Computed values

HSE06 on r²SCAN geometries gives an O atom (bonded to 1 In, 1 Ga and 2 Zn; 2.48 Å from the defect) at interstitial H (charge -1; as a hydroxyl; nearest metals Zn at 2.4 Å, Zn at 2.5 Å, Ga at 2.5 Å, Zn at 2.9 Å and Zn at 3.1 Å) in amorphous InGaZnO4 generated with a cooling rate of 270 K/ps (remark: such values missed their lab check; a learned potential made the glass; metals trap two of the electrons, and in HSE06 such forms are almost never as stable as charge +1) a C_Q (e²qQ/h) of ¹⁷O of 2.52 MHz.